Calculated properties

CaThH4 (P4/mmm), spin-orbit: if heavy by the Boltzmann equation for a metal (on r2SCAN's electron-phonon coupling, with PBEsol's spin-orbit correction) → phonon-limited electrical resistivity at 300 K (r2SCAN, including any spin-orbit correction) 22.65 μΩ cm, lowest principal value of ρ_e-ph at 300 K from r2SCAN with any correction for spin-orbit interaction 17.49 μΩ cm, resistivity along the most resistive direction divided by that along the least resistive (r²SCAN, any spin-orbit correction included) 1.52, r2SCAN electron mean free path at 300 K, including any spin-orbit correction 10.8 nm, electron transport relaxation time τ_tr at 300 K (Drude model, r2SCAN, incl. any SOC correction) 15.6 fs, r2SCAN square-wire resistivity ρ (w = 8 nm, T = 300 K, any SOC correction included) 26.1 μΩ cm
tetragonal Ta3W2Al (P4/mmm, No. 123), spin-orbit: if heavy by the Boltzmann equation for a metal (on r2SCAN's electron-phonon coupling, with PBEsol's spin-orbit correction) → phonon-limited electrical resistivity at 300 K (r2SCAN, including any spin-orbit correction) 43.11 μΩ cm, ρ_ph(300 K) along the most conductive axis 37.76 μΩ cm, ρ_max/ρ_min over crystal directions 1.59, r2SCAN electron mean free path at 300 K, including any spin-orbit correction 5.7 nm, electron transport relaxation time τ_tr at 300 K (Drude model, r2SCAN, incl. any SOC correction) 12.9 fs, r2SCAN square-wire resistivity ρ (w = 8 nm, T = 300 K, any SOC correction included) 60.9 μΩ cm
tetragonal Mg8Ag3In3 (P4/mmm, No. 123), spin-orbit: if heavy by phonons alone in r2SCAN, at 300 K → phonon-limited electrical resistivity at 300 K (r2SCAN, including any spin-orbit correction) 8.42 μΩ cm, r2SCAN electron mean free path at 300 K, including any spin-orbit correction 14.0 nm
tetragonal CsIr2As2 (I4/mmm, No. 139), spin-orbit: if heavy by the Boltzmann equation for a metal (on r2SCAN's electron-phonon coupling, with PBEsol's spin-orbit correction) → phonon-limited electrical resistivity at 300 K (r2SCAN, including any spin-orbit correction) 30.13 μΩ cm, ρ_ph(300 K) along the most conductive axis 21.65 μΩ cm, ρ_max/ρ_min over crystal directions 6.42, r2SCAN electron mean free path at 300 K, including any spin-orbit correction 10.0 nm, electron transport relaxation time τ_tr at 300 K (Drude model, r2SCAN, incl. any SOC correction) 15.6 fs, r2SCAN square-wire resistivity ρ (w = 8 nm, T = 300 K, any SOC correction included) 44.2 μΩ cm
In2Se (P-3m1), spin-orbit: if heavy by phonons alone in r2SCAN, at 300 K → phonon-limited electrical resistivity at 300 K (r2SCAN, including any spin-orbit correction) 39.30 μΩ cm, r2SCAN electron mean free path at 300 K, including any spin-orbit correction 5.9 nm
tetragonal Zr3CuSi3As3 (P4/nmm, No. 129), spin-orbit: if heavy by phonons alone in r2SCAN, at 300 K → phonon-limited electrical resistivity at 300 K (r2SCAN, including any spin-orbit correction) 22.18 μΩ cm, r2SCAN electron mean free path at 300 K, including any spin-orbit correction 12.1 nm
tetragonal HfSiTe (P4/nmm, No. 129), spin-orbit: if heavy by the Boltzmann equation for a metal (on r2SCAN's electron-phonon coupling, with PBEsol's spin-orbit correction) → phonon-limited electrical resistivity at 300 K (r2SCAN, including any spin-orbit correction) 18.82 μΩ cm, ρ_ph(300 K) along the most conductive axis 12.90 μΩ cm, ρ_max/ρ_min over crystal directions 17.85, r2SCAN electron mean free path at 300 K, including any spin-orbit correction 15.8 nm, electron transport relaxation time τ_tr at 300 K (Drude model, r2SCAN, incl. any SOC correction) 21.6 fs, r2SCAN square-wire resistivity ρ (w = 8 nm, T = 300 K, any SOC correction included) 32.4 μΩ cm
rhombohedral SrLa2Si2S2 (R-3m, No. 166), spin-orbit: if heavy by phonons alone in r2SCAN, at 300 K → phonon-limited electrical resistivity at 300 K (r2SCAN, including any spin-orbit correction) 34.31 μΩ cm, r2SCAN electron mean free path at 300 K, including any spin-orbit correction 8.8 nm
C49 HfSi2 (Cmcm, No. 63), spin-orbit: if heavy by the Boltzmann equation for a metal (on r2SCAN's electron-phonon coupling, with PBEsol's spin-orbit correction) → phonon-limited electrical resistivity at 300 K (r2SCAN, including any spin-orbit correction) 18.23 μΩ cm, lowest principal value of ρ_e-ph at 300 K from r2SCAN with any correction for spin-orbit interaction 12.87 μΩ cm, resistivity along the most resistive direction divided by that along the least resistive (r²SCAN, any spin-orbit correction included) 3.18, r2SCAN electron mean free path at 300 K, including any spin-orbit correction 13.3 nm, electron mean free time in the Drude model at 300 K 18.1 fs, r2SCAN square-wire resistivity ρ (w = 8 nm, T = 300 K, any SOC correction included) 30.8 μΩ cm
Li4Cu3Ge2C6 (P321), spin-orbit: if heavy by phonons alone in r2SCAN, at 300 K → phonon-limited electrical resistivity at 300 K (r2SCAN, including any spin-orbit correction) 16.12 μΩ cm, r2SCAN electron mean free path at 300 K, including any spin-orbit correction 25.7 nm
rhombohedral Li2La3Se4 (R-3m, No. 166), spin-orbit: if heavy by phonons alone in r2SCAN, at 300 K → phonon-limited electrical resistivity at 300 K (r2SCAN, including any spin-orbit correction) 71.58 μΩ cm, r2SCAN electron mean free path at 300 K, including any spin-orbit correction 3.2 nm
tetragonal Y2SbTe3 (P-4m2, No. 115), spin-orbit: if heavy by the Boltzmann equation for a metal (on r2SCAN's electron-phonon coupling, with PBEsol's spin-orbit correction) → phonon-limited electrical resistivity at 300 K (r2SCAN, including any spin-orbit correction) 21.83 μΩ cm, ρ_ph(300 K) along the most conductive axis 14.65 μΩ cm, ρ_max/ρ_min over crystal directions 76.27, r2SCAN electron mean free path at 300 K, including any spin-orbit correction 13.6 nm, electron transport relaxation time τ_tr at 300 K (Drude model, r2SCAN, incl. any SOC correction) 9.8 fs, r2SCAN square-wire resistivity ρ (w = 8 nm, T = 300 K, any SOC correction included) 42.8 μΩ cm
Ca3AlN (Pm-3m), spin-orbit: if heavy by phonons alone in r2SCAN, at 300 K → phonon-limited electrical resistivity at 300 K (r2SCAN, including any spin-orbit correction) 27.90 μΩ cm, r2SCAN electron mean free path at 300 K, including any spin-orbit correction 6.3 nm
orthorhombic ScCoB2 (Cmcm, No. 63), spin-orbit: if heavy by phonons alone in r2SCAN, at 300 K → phonon-limited electrical resistivity at 300 K (r2SCAN, including any spin-orbit correction) 18.00 μΩ cm, r2SCAN electron mean free path at 300 K, including any spin-orbit correction 6.9 nm
tetragonal Pd4Ag3Zn (P4/mmm, No. 123), spin-orbit: if heavy by phonons alone in r2SCAN, at 300 K → phonon-limited electrical resistivity at 300 K (r2SCAN, including any spin-orbit correction) 2.46 μΩ cm, r2SCAN electron mean free path at 300 K, including any spin-orbit correction 49.2 nm
tetragonal NbMo4Ge10 (I4/mmm, No. 139), spin-orbit: if heavy by phonons alone in r2SCAN, at 300 K → phonon-limited electrical resistivity at 300 K (r2SCAN, including any spin-orbit correction) 28.35 μΩ cm, r2SCAN electron mean free path at 300 K, including any spin-orbit correction 15.6 nm
ThNi2Si2 (I4/mmm), spin-orbit: if heavy by the Boltzmann equation for a metal (on r2SCAN's electron-phonon coupling, with PBEsol's spin-orbit correction) → phonon-limited electrical resistivity at 300 K (r2SCAN, including any spin-orbit correction) 18.63 μΩ cm, lowest principal value of ρ_e-ph at 300 K from r2SCAN with any correction for spin-orbit interaction 12.31 μΩ cm, resistivity along the most resistive direction divided by that along the least resistive (r²SCAN, any spin-orbit correction included) 2.04, r2SCAN electron mean free path at 300 K, including any spin-orbit correction 7.3 nm, electron mean free time in the Drude model at 300 K 11.7 fs, r2SCAN square-wire resistivity ρ (w = 8 nm, T = 300 K, any SOC correction included) 21.7 μΩ cm
rhombohedral ScZr4Os5 (R-3m, No. 166), spin-orbit: if heavy by the Boltzmann equation for a metal (on r2SCAN's electron-phonon coupling, with PBEsol's spin-orbit correction) → phonon-limited electrical resistivity at 300 K (r2SCAN, including any spin-orbit correction) 3.62 μΩ cm, lowest principal value of ρ_e-ph at 300 K from r2SCAN with any correction for spin-orbit interaction 3.48 μΩ cm, resistivity along the most resistive direction divided by that along the least resistive (r²SCAN, any spin-orbit correction included) 1.13, r2SCAN electron mean free path at 300 K, including any spin-orbit correction 56.2 nm, electron mean free time in the Drude model at 300 K 60.2 fs, r2SCAN square-wire resistivity ρ (w = 8 nm, T = 300 K, any SOC correction included) 26.4 μΩ cm
K2AgAu2 (Immm), spin-orbit: if heavy by the Boltzmann equation for a metal (on r2SCAN's electron-phonon coupling, with PBEsol's spin-orbit correction) → phonon-limited electrical resistivity at 300 K (r2SCAN, including any spin-orbit correction) 12.40 μΩ cm, lowest principal value of ρ_e-ph at 300 K from r2SCAN with any correction for spin-orbit interaction 6.98 μΩ cm, resistivity along the most resistive direction divided by that along the least resistive (r²SCAN, any spin-orbit correction included) 6.18, r2SCAN electron mean free path at 300 K, including any spin-orbit correction 19.4 nm, electron transport relaxation time τ_tr at 300 K (Drude model, r2SCAN, incl. any SOC correction) 20.6 fs, r2SCAN square-wire resistivity ρ (w = 8 nm, T = 300 K, any SOC correction included) 14.4 μΩ cm
orthorhombic Th3Si2Se (Immm, No. 71), spin-orbit: if heavy by the Boltzmann equation for a metal (on r2SCAN's electron-phonon coupling, with PBEsol's spin-orbit correction) → phonon-limited electrical resistivity at 300 K (r2SCAN, including any spin-orbit correction) 22.95 μΩ cm, lowest principal value of ρ_e-ph at 300 K from r2SCAN with any correction for spin-orbit interaction 18.72 μΩ cm, resistivity along the most resistive direction divided by that along the least resistive (r²SCAN, any spin-orbit correction included) 1.59, r2SCAN electron mean free path at 300 K, including any spin-orbit correction 7.7 nm, electron mean free time in the Drude model at 300 K 12.6 fs, r2SCAN square-wire resistivity ρ (w = 8 nm, T = 300 K, any SOC correction included) 28.9 μΩ cm
rhombohedral Mg2Ni3Ge (R-3m, No. 166), spin-orbit: if heavy by phonons alone in r2SCAN, at 300 K → phonon-limited electrical resistivity at 300 K (r2SCAN, including any spin-orbit correction) 11.13 μΩ cm, r2SCAN electron mean free path at 300 K, including any spin-orbit correction 15.1 nm
hexagonal Sc3As2Te (P63/mmc, No. 194), spin-orbit: if heavy by the Boltzmann equation for a metal (on r2SCAN's electron-phonon coupling, with PBEsol's spin-orbit correction) → phonon-limited electrical resistivity at 300 K (r2SCAN, including any spin-orbit correction) 21.31 μΩ cm, ρ_ph(300 K) along the most conductive axis 14.45 μΩ cm, ρ_max/ρ_min over crystal directions 29.29, r2SCAN electron mean free path at 300 K, including any spin-orbit correction 13.5 nm, electron transport relaxation time τ_tr at 300 K (Drude model, r2SCAN, incl. any SOC correction) 27.3 fs, r2SCAN square-wire resistivity ρ (w = 8 nm, T = 300 K, any SOC correction included) 29.0 μΩ cm
orthorhombic PdCuAl3 (Cmcm, No. 63), spin-orbit: if heavy by phonons alone in r2SCAN, at 300 K → phonon-limited electrical resistivity at 300 K (r2SCAN, including any spin-orbit correction) 8.19 μΩ cm, r2SCAN electron mean free path at 300 K, including any spin-orbit correction 21.3 nm
rhombohedral MgZr2H6 (R-3m, No. 166), spin-orbit: if heavy by phonons alone in r2SCAN, at 300 K → phonon-limited electrical resistivity at 300 K (r2SCAN, including any spin-orbit correction) 14.44 μΩ cm, r2SCAN electron mean free path at 300 K, including any spin-orbit correction 14.6 nm